Computed values

crystal  case  method  remark  result
hydroxylated α-cristobalite SiO₂(101) (single silanols, 4.9 OH/nm²)  band of the torsion of OH bonded to Hf (mixed with the skeletal bend at Hf bonded to Cl and four O; the lower in wavenumber of 2 such; one mode per cell) at the reacting site before the step O-HfCl(OH)2* + H2O → O-Hf(OH)3* + HCl (earlier: HfCl4 binds at O-H and loses Cl as HCl, then H2O replaces the grafted group's Cl with OH, releasing HCl (twice)), computational cell 1.6 nm² in area  rev-vdW-DF2  not checked against measurements; less sure, as it couples to atoms that were held  out-of-plane IR intensity per cell 41 km/mol
otherwise H-covered Si(001)-2×1  band of the Ge-Si stretch of SiH3 bonded to Ge (one mode per cell) at the reacting site after the step SiH3Cl(g) → SiH3* + Cl* (at the two atoms of one dimer (bare Ge and bare Ge)), 2.4 nm² cell  PBEsol  not checked against measurements; the product may have lower forms; rough, from few k-points  IIR per cell (in-plane, x + y) 0.4 km/mol